First-principles data

r2SCAN meta-GGA run on cubic SrHfO3 (Pm-3m) finished: mean atomic volume = 13.8 A^3/atom
MACE-MPA-0 (machine-learned potential) run on FePI (Pmn21), -1% uniaxial strain along [010] (remark: doubtful: it relaxed to a cell whose proportions differ from the given one's by over 8%) finished: mean atomic volume = 19.4 A^3/atom
DFT (PBEsol) run on PtPdCo2 (C2/m) finished: mean atomic volume = 12.9 A^3/atom
PW91 run on Co2GeSi (Pmn21) (remark: doubtful) finished: mean atomic volume = 12.6 A^3/atom
r2SCAN+D3(BJ) run on ordered Hf0.5Ti0.5S2 (P-3m1), biaxial ε∥ = +2%, (0001) plane finished: mean atomic volume = 21.3 A^3/atom
DFT (PBE) run on BaHfS3 (P63/mmc) finished: mean atomic volume = 25.7 A^3/atom
DFT (PBEsol) run on Ti3AlC2 MAX phase finished: mean atomic volume = 12.4 A^3/atom
PBEsol+D3(BJ) run on ordered Ga0.5Al0.5P (P3m1) finished: mean atomic volume = 20.1 A^3/atom
r2SCAN meta-GGA run on Ba4Zr3SnO12 (P4/mmm) finished: mean atomic volume = 14.7 A^3/atom
rev-vdW-DF2 run on ordered MnPS1.5Se1.5 (R3), biaxial ε∥ = +1%, (0001) plane finished: mean atomic volume = 21.7 A^3/atom
GFN1-xTB (tight binding) run on ordered W0.5Mo0.5SSe (P3m1), biaxial ε∥ = -1.2%, (0001) plane (remark: doubtful: it relaxed to a cell whose proportions differ from the given one's by over 8%) finished: mean atomic volume = 17.8 A^3/atom
DFT (PBE) run on Mn3Co20C6 (Fm-3m) finished: mean atomic volume = 9.5 A^3/atom